Computed values

crystal & space group & theory & result \\
\hline
HfTiGe2Te2 & P4mm & GGA-PBEsol & modulus of rigidity (Hill average) 68.44 GPa; VRH-averaged elastic modulus E 167.8 GPa; elastic stiffness constant C11 171.4 GPa; elastic stiffness constant C12 74.31 GPa; elastic stiffness constant C13 66.91 GPa; elastic stiffness constant C33 160.5 GPa \\
ordered Ga0.2Al0.8N & I-4 & GGA-PBEsol & modulus of rigidity (Hill average) 116.3 GPa; VRH-averaged elastic modulus E 292.1 GPa; elastic stiffness constant C11 323.7 GPa; elastic stiffness constant C12 116.9 GPa; elastic stiffness constant C13 156.4 GPa \\
RbMgCsF4 & I4mm & SevenNet-l3i5 (machine-learned potential) & modulus of rigidity (Hill average) 17.16 GPa; VRH-averaged elastic modulus E 43.19 GPa; elastic stiffness constant C11 65.76 GPa; elastic stiffness constant C12 25.92 GPa; elastic stiffness constant C13 16.85 GPa; elastic stiffness constant C33 34.63 GPa \\
Mg2LaTaO6 & C2/m & MACE-MPA-0 (machine-learned potential) & modulus of rigidity (Hill average) 46.17 GPa; VRH-averaged elastic modulus E 123.4 GPa; Poisson's ratio (Hill) 0.337; longitudinal acoustic velocity (polycrystalline average) 5.806 km/s; shear sound speed (polycrystalline) 2.881 km/s; θ_D^el 400.7 K \\